Simulation summary

r2SCAN+rVV10 predicts that 6R-CaSi<sub>2</sub> (space group R-3m) has a compression modulus of 68 GPa.
r²SCAN predicts that LuScAl<sub>6</sub> (space group Fm-3m) has a compression modulus of 91 GPa.
r²SCAN gives Ag<sub>3</sub>Au<sub>3</sub>Ge<sub>10</sub>P<sub>12</sub> (space group R3m) a compression modulus of 77 GPa.
r²SCAN predicts that Y<sub>2</sub>W<sub>3</sub>O<sub>12</sub> (space group P-1) has a compression modulus of 77 GPa.
DFT-LDA gives Ti<sub>2</sub>Ta (space group I4/mmm) a compression modulus of 145 GPa.
r2SCAN+U predicts that Li3UF6 (space group P2_1/m, no. 11) has a compression modulus of 77 GPa.
r²SCAN gives YMgSi<sub>2</sub>O<sub>5</sub>N (space group C2) a compression modulus of 150 GPa.
r2SCAN+U gives Ti<sub>5</sub>V<sub>2</sub>O<sub>13</sub> (space group P-1) a compression modulus of 208 GPa.
r2SCAN+rVV10 predicts that CdZnTe<sub>2</sub> (space group P-4m2) has a compression modulus of 47 GPa.
r2SCAN+rVV10 gives BiAuTe (space group C2/c) a compression modulus of 40 GPa.
r²SCAN gives SrCo<sub>2</sub>Al<sub>9</sub> (space group Cmc2<sub>1</sub>) a compression modulus of 91 GPa.
r2SCAN+rVV10 predicts that PtScTe (space group P4/nmm) has a compression modulus of 82 GPa.